ScInGa2O6 (P-3m1), +3% shear strain between [0001] and [1-100]
functional: SevenNet-0 (machine-learned potential)
energy relative to the unstrained cell: 2.849 meV/atom
shear stress: 2.612 GPa

YKF4 (No. 166), [0001], [1-100] shear strain component = +1.5%
functional: DFT-PBE
energy relative to the unstrained cell: 0.291 meV/atom
shear stress: 0.375 GPa

ZnCuS2 (No. 115), (110) biaxial strain, ε_∥ = +2%, ε_⊥ = 0
functional: SevenNet-l3i5 (machine-learned potential)
energy relative to the unstrained cell: 7.089 meV/atom
mean in-plane stress, positive in tension: 2.882 GPa

alpha-Si3N4 (No. 159), uniaxially strained by -2.4% along [0001]
functional: GFN1-xTB (tight binding)
energy relative to the unstrained cell: 5.660 meV/atom
uniaxial stress, positive in tension: -6.667 GPa

In2GeSiO7 (Cm), -1.6% biaxial strain in the (100) plane
functional: SevenNet-0 (machine-learned potential)
energy relative to the unstrained cell: 3.915 meV/atom
mean in-plane stress, positive in tension: -3.056 GPa

YScNb2O8 (P2), -0.75% biaxial strain in the (001) plane
functional: MACE-MPA-0 (machine-learned potential)
energy relative to the unstrained cell: 1.024 meV/atom
mean in-plane stress, positive in tension: -1.717 GPa

Al3P2As (No. 44), (001) biaxial strain, ε = +2.4%
functional: DFT-PBE
energy relative to the unstrained cell: 8.865 meV/atom
mean in-plane stress, positive in tension: 2.677 GPa

Al4Bi2O9 (No. 55), (001) biaxial strain, ε_∥ = -2.25%, ε_⊥ = 0
functional: DFT-PBEsol
remark: doubtful
energy relative to the unstrained cell: 11.63 meV/atom

Zn3Cd3MgO7 (No. 8), uniaxially strained by -0.8% along [001]
functional: MACE-MPA-0 (machine-learned potential)
energy relative to the unstrained cell: 0.355 meV/atom
uniaxial stress, positive in tension: -0.999 GPa

Bi2Sb4Se6Te3, ultrathin sheet, under an in-plane biaxial strain of +2.4%
functional: PET-OMat-S (machine-learned potential)
energy relative to the unstrained cell: 7.680 meV/atom
mean in-plane stress, positive in tension: 1.602 N/m

rutile GeO2 (No. 136), (001) biaxial strain, ε = +2%
functional: CHGNet 0.3.0 (machine-learned potential)
energy relative to the unstrained cell: 6.070 meV/atom
mean in-plane stress, positive in tension: 4.731 GPa

GeSi2O6 (No. 21), uniaxially strained by -0.5% along [100]
functional: DFT (r2SCAN)
energy relative to the unstrained cell: 0.143 meV/atom
uniaxial stress, positive in tension: -0.635 GPa

AlInSc4N6 (No. 12), uniaxially strained by +1% along [001]
functional: PET-OMat-S (machine-learned potential)
energy relative to the unstrained cell: 1.132 meV/atom
uniaxial stress, positive in tension: 3.212 GPa

GaTe, ultrathin sheet, under an in-plane biaxial strain of +1.5%
functional: MACE-MPA-0+D3(BJ) (machine-learned potential)
energy relative to the unstrained cell: 3.627 meV/atom
mean in-plane stress, positive in tension: 1.038 N/m

Ga7N2P5 (No. 160), (0001) biaxial strain, ε = +1%
functional: GFN1-xTB (tight binding)
energy relative to the unstrained cell: 1.920 meV/atom
mean in-plane stress, positive in tension: 1.516 GPa

AuNi3 (No. 44), (010) biaxial strain, ε = +1.5%
functional: MACE-MPA-0 (machine-learned potential)
energy relative to the unstrained cell: 5.495 meV/atom
mean in-plane stress, positive in tension: 4.403 GPa

Zn2SSe (No. 115), [001] axis strained by +2.4%, remaining dimensions unchanged
functional: DFT (LDA)
energy relative to the unstrained cell: 3.803 meV/atom
uniaxial stress, positive in tension: 2.487 GPa

PbGe (F-43m), +0.75% biaxial strain in the (110) plane
functional: PET-OMat-S (machine-learned potential)
energy relative to the unstrained cell: 0.845 meV/atom
mean in-plane stress, positive in tension: 0.546 GPa

ScN (P63/mmc), +1.5% biaxial strain in the (0001) plane
functional: PET-OMat-S (machine-learned potential)
energy relative to the unstrained cell: 5.911 meV/atom
mean in-plane stress, positive in tension: 4.542 GPa

BiSbSe2Te, ultrathin sheet, under an in-plane biaxial strain of -2%
functional: DFT-PBEsol
energy relative to the unstrained cell: 6.900 meV/atom
mean in-plane stress, positive in tension: -1.818 N/m

SrI2 (No. 225), (001) biaxial strain, ε = -1.5%
functional: SevenNet-0 (machine-learned potential)
energy relative to the unstrained cell: 2.974 meV/atom
mean in-plane stress, positive in tension: -0.747 GPa

ScInO3 (R3c), +1% biaxial strain in the (0001) plane
functional: PET-OMAD-S (machine-learned potential)
energy relative to the unstrained cell: 2.117 meV/atom
mean in-plane stress, positive in tension: 2.903 GPa

CaFCl (P63/mmc), +2% biaxial strain in the (11-20) plane
functional: PBE+D3(BJ)
energy relative to the unstrained cell: 2.967 meV/atom
mean in-plane stress, positive in tension: 1.215 GPa

Zn3MgO4 (No. 160), [1-100] axis strained by +3%, remaining dimensions unchanged
functional: rigid-ion Morse (force field)
energy relative to the unstrained cell: 6.901 meV/atom
uniaxial stress, positive in tension: 6.185 GPa

Zn3Cd3C2Te2 (No. 35), (001) biaxial strain, ε = +2.4%
functional: DFT-PBE
energy relative to the unstrained cell: 7.748 meV/atom
mean in-plane stress, positive in tension: 2.417 GPa

MgKAs (No. 129), (100) biaxial strain, ε_∥ = +3%, ε_⊥ = 0
functional: PET-OMAD-S (machine-learned potential)
energy relative to the unstrained cell: 8.971 meV/atom
mean in-plane stress, positive in tension: 1.655 GPa

CuRu2P2I2 (F-43m), +1% uniaxial strain along [111], other dimensions held
functional: PET-MAD-S 1.6 (machine-learned potential)
energy relative to the unstrained cell: 0.782 meV/atom
uniaxial stress, positive in tension: 1.140 GPa

HfSiSe (No. 129), (001) biaxial strain, ε = -1%
functional: PET-OMat-S (machine-learned potential)
remark: doubtful: it relaxed to a cell whose proportions differ from the given one's by over 8%
energy relative to the unstrained cell: 0.268 meV/atom
mean in-plane stress, positive in tension: -0.162 GPa

Ga2Sc2Li (No. 127), (100) biaxial strain, ε_∥ = +2.4%, ε_⊥ = 0
functional: DFT (r2SCAN)
energy relative to the unstrained cell: 10.59 meV/atom
mean in-plane stress, positive in tension: 3.504 GPa

Ru3NbO8 (No. 148), uniaxially strained by -3.6% along [1-100]
functional: GFN1-xTB (tight binding)
energy relative to the unstrained cell: 4.956 meV/atom
uniaxial stress, positive in tension: -5.335 GPa

MnMg3O4 (No. 221), (001) biaxial strain, ε_∥ = +2%, ε_⊥ = 0
functional: rigid-ion Morse (force field)
energy relative to the unstrained cell: 8.429 meV/atom
mean in-plane stress, positive in tension: 6.428 GPa

Sn2CuAu (No. 58), uniaxially strained by +2% along [001]
functional: CHGNet 0.3.0 (machine-learned potential)
energy relative to the unstrained cell: 0.246 meV/atom
uniaxial stress, positive in tension: 0.171 GPa